Computed values

With r²SCAN, we obtain for tungsten disilicide [I4/mmm] an average Bader atomic charge, W of 0.09 e and an average Bader atomic charge, Si of -0.05 e.

Calculations on antipolar orthorhombic (Pbca) Hf0.5Zr0.5O2 with W on 12.5% of the cation sites and compensating vacancies on 6.25% of the cation sites (stress-free, one quasi-random Zr14Hf12W4O64 cell) with r²SCAN+rVV10 yield a mean q_B(W) of 3.11 e, a mean q_B(Hf) of 2.72 e, a mean q_B(Zr) of 2.68 e and a mean q_B(O) of -1.29 e.